According to scalar-relativistic ωB97M-V, an isolated pair of neutral Al and Se atoms (lowest electronic state found, head-on collision, by centre-of-mass energy) (remark: not checked against measurements) has a minimum internuclear distance at a collision energy of 1000 eV of 0.4815 Å and a minimum internuclear distance at a collision energy of 3000 eV of 0.3173 Å.

According to scalar-relativistic r²SCAN, a two-atom system of uncharged Sr and Y in free space (head-on approach along the lowest potential curve found, at the stated c.m. energy) (remark: not checked against measurements) has a minimum internuclear distance at a collision energy of 1000 eV of 0.640 Å and a minimum internuclear distance at a collision energy of 3000 eV of 0.4591 Å.